{"formula": "magnesium hydrogen sulfate (Mg(HSO4)2)", "sg": "P2_1/c", "xc": "r²SCAN", "magnitude of C_Q(H) [MHz]": 0.219, "highest zero-field quadrupole resonance frequency of the H nuclei [MHz]": 0.173, "V_zz(S) [×10²¹ V/m²]": 4.11, "EFG asymmetry parameter η at the S site": 0.19, "magnitude of C_Q(S) [MHz]": 6.89, "highest zero-field quadrupole resonance frequency of the S nuclei [MHz]": 3.46}
{"formula": "CaAlSi", "sg": "I4_1md", "xc": "r²SCAN", "magnitude of C_Q(Al) [MHz]": 4.09, "highest zero-field quadrupole resonance frequency of the Al nuclei [MHz]": 1.22, "V_zz(Si) [×10²¹ V/m²]": 0.91, "EFG asymmetry parameter η at the Si site": 0.99}
{"formula": "CaTiNi2", "sg": "P4/mmm", "xc": "r²SCAN", "magnitude of C_Q(Ti) [MHz]": 21.0, "highest zero-field quadrupole resonance frequency of the Ti nuclei [MHz]": 4.50, "V_zz(Ni) [×10²¹ V/m²]": -4.94, "EFG asymmetry parameter η at the Ni site": 0.00, "magnitude of C_Q(Ni) [MHz]": 19.3, "highest zero-field quadrupole resonance frequency of the Ni nuclei [MHz]": 9.67}
{"formula": "LaPt4GaAl2", "sg": "R-3m", "xc": "r²SCAN", "magnitude of C_Q(Ga) [MHz]": 3.02, "highest zero-field quadrupole resonance frequency of the Ga nuclei [MHz]": 1.51, "V_zz(Al) [×10²¹ V/m²]": 2.45, "EFG asymmetry parameter η at the Al site": 0.00, "magnitude of C_Q(Al) [MHz]": 8.68, "highest zero-field quadrupole resonance frequency of the Al nuclei [MHz]": 2.60}